Simulation summary

YOs2Ge2 (space group I4/mmm) was studied in r²SCAN, where its calculated density equals 11.51 g/cm³, its decomposition energy (negative if stable) equals 23 meV atom⁻¹, its cohesive energy per atom equals 6.06 eV atom⁻¹ and its density of states at the Fermi energy equals 0.56 per eV per atom.
YCo2B6 (space group Immm) was studied in r²SCAN, where its bulk modulus B equals 241 GPa.
Within HSE, Sr₂TiReO₆ (space group P4/mmm) is found to have an E_f of -2.7 eV atom⁻¹.
Within HSE, Tl₂PtSe₂ (space group Pbam) is found to have a computed bandgap of 0.3 eV.